thermal ALD of Rh on Rh(111) from Rh(EtCp)(CO)2, then O2, then NH3, doses: 10 Pa for 2 s then 100 Pa for 10 s then 100 Pa for 10 s, with 5 s purges
functional: a mean-field microkinetic model on optB88-vdW//rev-vdW-DF2 (worse than guessing on published processes)
remark: this model missed its lab check; the model has no sink for the precursor's carbon, so any that stays limits growth; no growth of Rh, with solid C favoured; that may be false, as this functional puts deposition too far uphill
net Rh growth per cycle (100 °C): 0.00 atoms/nm²